Simulation summary

Calculations on Pb at the Ge position (site 1 of 3) in ordered Sn$_{0.4}$Ge$_{0.3}$Si$_{0.3}$ [No. 8] (1 of 9 replaced) with PET-OMAD-S (machine-learned potential) yield a substitution energy E$_{sub}$ of 0.40 eV.
With r2SCAN+D3(BJ), we obtain for C at the B position in B$_{2}$Mo$_{5}$P [No. 69] (1 of 8 replaced) an electronic density of states near the Fermi level (within about 0.4 eV) of 0.613 states/eV per atom.
Calculations on the In$_{5}$Rh$_{2}$Zn (001) surface [No. 84] (film 10.7 angstroms in thickness) with r2SCAN+rVV10 yield an E$_{vac}$ − E$_{F}$ of 4.42 eV.
Calculations on Bi substituting for Ge in SrMg6Ge2 [P4/mmm] (1 in 8) with HSE06 yield an electronic density of states near the Fermi level (within about 0.4 eV) of 0.289 states/eV per atom.
With MACE-MPA-0 (machine-learned potential), we obtain for a neutral Hf antisite on the Bi site in Bi$_{2}$GaHf$_{6}$ [No. 189] (27-atom simulation cell, with respect to the elemental phases) a ΔE$_{f}$ of 1.49 eV.
Calculations on Mn substituting for Cu (site 2 of 2) in Cu3PSe4 [Pmn21] (1 in 12) with r2SCAN yield a lattice parameter along the a axis of 7.688 angstrom, a b lattice parameter of 6.691 angstrom, a lattice parameter c of 6.466 angstrom, a mean dopant-site bond length (CN = 4) of 2.484 angstrom and a volume change per atom of 1.912 %.
With PBEsol, we obtain for the barium fluorotitanate (11$\bar{2}$0) surface [No. 166] (film 14.8 angstroms in thickness) a calculated bandgap energy of 4.55 eV.
Calculations on O at the N position (site 1 of 2) in Ba$_{2}$BrCIN$_{2}$ [No. 8] (1 of 8 replaced) with HSE06 (remark: doubtful) yield a net spin magnetic moment per cell of 0.500 μB and a highest spin moment of any atom of 0.015 μB.
Calculations on a neutral Mo antisite on the Ta site in Mo$_{4}$Ta [No. 139] (in the tantalum-rich limit, using a cell of 25 atoms) with r2SCAN yield a ΔE$_{f}$ of 0.79 eV.
Calculations on Sr3CoC3P2N [Pm] with SevenNet-l3i5 (machine-learned potential) yield an enthalpy of formation of -0.40 eV atom⁻¹.
With HSE06, we obtain for a (100) film of RhPd4Ni4 (about 8 Å thick (on the ordered crystal's own axes), with Au for the outermost Ni) an E$_{vac}$ − E$_{F}$ of 5.08 eV.
Calculations on the Co$_{2}$CuF$_{8}$Sr (100) surface [No. 65] (film 10.2 angstroms in thickness) with HISS yield an ionisation energy of 8.47 eV.
With PBEsol, we obtain for a neutral Cu interstitial in K2WCl4Br2 [I4/m] (36-atom cell, from the pure elements) (remark: doubtful: two programs disagree under PBEsol) a ΔE$_{f}$ of -0.19 eV.
With r2SCAN, we obtain for a neutral Zr vacancy (site 2 of 5) in HfN$_{7}$NbZr$_{5}$ [No. 160] (42-atom simulation cell, with respect to the elemental phases) a ΔE$_{f}$ of 2.42 eV.
With r2SCAN+SOC, we obtain for the MoNbW$_{4}$ (100) surface [No. 12] (film 7.8 angstroms in thickness) an E$_{vac}$ − E$_{F}$ of 4.41 eV.
With HSE06, we obtain for a (10-10) film of AgTl2VCl6 (about 12 Å thick (on the ordered crystal's own axes), with Br for the outermost Cl) (remark: doubtful) a CBM depth below vacuum of 4.24 eV.